Simulation summary

HfSiO4 (I41/amd), Ta on Si's site
functional: HSE06
distance from the Ta atom to its nearest neighbour, O (charge +1): 1.81 Å
displacement of the Ta atom from the lattice site (charge +1): 0.00 Å
distance from the Ta atom to its nearest neighbour, O (charge 0): 1.86 Å
displacement of the Ta atom from the lattice site (charge 0): 0.00 Å
distance from the Ta atom to its nearest neighbour, O (charge -3): 1.86 Å
displacement of the Ta atom from the lattice site (charge -3): 0.31 Å